DFT results

CaAlSiO4F (space group C2/c) by r2SCANh, of the electrons alone, at long wavelengths => birefringence 0.034, refractive index 1.648
ZrTa2N (space group P4/nmm) by r2SCAN => mean ε2 of the transitions between bands from 800 to 2500 nm 42.8, mean absorption of a small sphere in water from 700 to 1350 nm 4.2 μm² per μm³, mean absorption of a small sphere in water from 400 to 700 nm 19.7 μm² per μm³
AgMn4Se8 (space group F-43m) by r2SCAN => largest atomic moment 3.56 μB, magnetisation 0.52 T, size of the spin polarisation at Fermi level 100 %, lead of parallel spins over the best other order 38 meV per magnetic atom
Li2HgSiTe4 (space group I-42m) by r2SCAN's bands fitted to HSE06's (with spin-orbit coupling) => band gap of the bands used, in HSE06 with spin-orbit coupling 1.36 eV